At the r²SCAN level, W on the B site (WB) in cubic boron nitride (remark: this charge state isn't settled) shows a Bader charge of the W atom (defect charge -1) of 1.30 e.